Computed values

* intermediate of the gas-phase ligand exchange TaCp(CO)4 + AlH3 → TaH(CO)4 + AlH2Cp, total spin 0, having both the existing and the new bonds: ωB97X-D3(BJ) tantalum–carbon distance for the bond that the reaction cleaves 2.48 Å, Mayer bond order of the Ta–C bond broken in the reaction 0.98, aluminum–hydrogen distance for the bond that the reaction cleaves 1.64 Å, Mayer bond order of the Al–H bond broken in the reaction 0.50, Ta–H distance (bond formed in the reaction) 1.92 Å, Mayer bond order of the Ta–H bond formed in the reaction 0.41
* a-HfO2/ML-WSe2, O vacancy with added H (charge +1; 1.9 Å into the amorphous HfO2 from the interface; nearest its centre are H at 0.0 Å, Hf at 2.2 Å and Hf at 2.2 Å) in a stack: PBEsol on HSE06+D3(BJ) geometries (remark: atoms' shifts narrowly missed their lab check; one small model of the interface) defect-induced ΔE_B(Hf 4f) (initial state, averaged over 2 atoms 2.2 Å from the defect center) 0.43 eV, initial-state shift in the 1s binding energy of one oxygen atom caused by the defect centered 2.5 Å away 0.46 eV, initial-state shift in the 4f binding energy of one hafnium atom caused by the defect centered 2.5 Å away 0.04 eV, initial-state shift in the 1s binding energy of one oxygen atom caused by the defect centered 2.6 Å away 0.24 eV, defect-induced O 1s XPS binding energy shift in the initial-state approximation for the one atom of the lower-valued of 2 types located 2.8 Å from the center of the defect 0.11 eV, initial-state ΔBE(O 1s) due to the defect (single atom, higher ΔBE of 2 site types 2.8 Å from defect center) 0.27 eV